Cs2PbSnI6 in P4/m; PET-OMat-S (machine-learned potential); elastic stiffness constant C44: 4.52 GPa